Computed values

According to DFT-PBEsol, ordered Cd0.75Zn0.25Se0.625Te0.375 (P3m1) has a bulk modulus of 49 GPa. According to DFT-PBEsol, NaAg2Cl3 (I4/mmm) has a bulk modulus of 45 GPa. At the DFT-PBEsol level, Co2FeZn (P4/mmm) shows a bulk modulus of 197 GPa. At the DFT-PBEsol level, Ga4Se3S5 (P1) shows a bulk modulus of 25 GPa. At the PET-OMat-S (machine-learned potential) level, Sc2NiBi (Amm2) shows a bulk modulus of 79 GPa. According to DFT-PBEsol, HfV2WN4 (Pmm2) has a bulk modulus of 337 GPa. At the DFT-HSE06 level, ScPd2Zn3 (P6/mmm) shows a bulk modulus of 115 GPa. According to PET-MAD-S 1.6+D3(BJ) (machine-learned potential), CsRbLi4P2 (Pmm2) has a bulk modulus of 23 GPa. According to PET-OMat-S+D3(BJ) (machine-learned potential), CsRbIn2Br6 (Cm) has a bulk modulus of 8 GPa. At the PET-OMat-S (machine-learned potential) level, La2PtMgN (P4/mmm) shows a bulk modulus of 81 GPa. At the SevenNet-l3i5 (machine-learned potential) level, MoGeSi (F222) shows a bulk modulus of 170 GPa. At the DFT-PBEsol level, Mg2PbS3 (P-3m1) shows a bulk modulus of 71 GPa. At the MACE-MPA-0 (machine-learned potential) level, B3AlN3As (Cm) shows a bulk modulus of 183 GPa. At the SevenNet-0 (machine-learned potential) level, Sr3Sc2O6 (I4/mmm) shows a bulk modulus of 103 GPa. At the DFT-PBEsol level, ordered Sc0.875Ga0.125N (Cmmm) shows a bulk modulus of 212 GPa. At the MACE-MPA-0 (machine-learned potential) level, YCuIn (C2/m) shows a bulk modulus of 66 GPa. According to SevenNet-l3i5 (machine-learned potential), CsLiSeO4 (F-43m) has a bulk modulus of 32 GPa. According to SevenNet-0+D3(BJ) (machine-learned potential), ordered MoOBr0.5Cl3.5 (P1) has a bulk modulus of 34 GPa. At the DFT-PBEsol level, MgLaGa2 (P4/mmm) shows a bulk modulus of 57 GPa. At the DFT-PBEsol level, BaBi2O6 (P-31m) shows a bulk modulus of 75 GPa. At the HSE12s level, Sr2RuAlO6 (Fm-3m) (remark: not the ground state) shows a bulk modulus of 198 GPa. According to DFT-PBEsol, MgScIrNi (F-43m) has a bulk modulus of 138 GPa. At the DFT-HSE06 level, TiVN (P4/nmm) shows a bulk modulus of 255 GPa. At the PET-OMat-S (machine-learned potential) level, AuSn2Sb (R-3m) shows a bulk modulus of 56 GPa.